{"compound": "the sublimation Ce2(OtBu)8(s) → Ce2(OtBu)8(g)", "system": "molecular crystal, space group P21/c, 2 formula units per primitive cell", "method": "rev-vdW-DF2", "remark": "this method missed its lab check on differences between like compounds; probably too high, as the crystal has no thermal expansion or disorder; a very soft mode may overstate the entropy and pressure", "entropy change on sublimation at 298 K and 1 bar [J/(mol K)]": 291}
{"compound": "solid Y(thd)3(bipy)", "system": "hypothetical molecular crystal isostructural with its dysprosium counterpart, space group P-1, 2 formula units per primitive cell", "method": "rev-vdW-DF2", "remark": "this method missed its lab check on differences between like compounds; probably too high, as the crystal has no thermal expansion or disorder", "entropy change on sublimation at 298 K and 1 bar [J/(mol K)]": 344}
{"compound": "the sublimation 1/2 Ga2(C5H10N)2(Me)4(s) → GaC7H16N(g) (C5H10N has SMILES [NH-]C1CCCC1)", "system": "molecular crystal, space group P21, hypothetical packing copied from the Al analogue", "method": "rev-vdW-DF2", "remark": "this method missed its lab check on differences between like compounds; probably too high, as the crystal has no thermal expansion or disorder", "entropy change on sublimation at 298 K and 1 bar [J/(mol K)]": 248}
{"compound": "sublimation Zn4(C5H9O2)4(Et)4(s) → Zn4(C5H9O2)4(Et)4(g) (C5H9O2 has SMILES [O-]CC1CCCO1)", "system": "molecular crystal, sp. gr. I41/a, Z(primitive) = 2", "method": "rev-vdW-DF2", "remark": "this method missed its lab check on differences between like compounds; probably too high, as the crystal has no thermal expansion or disorder", "entropy change on sublimation at 298 K and 1 bar [J/(mol K)]": 288}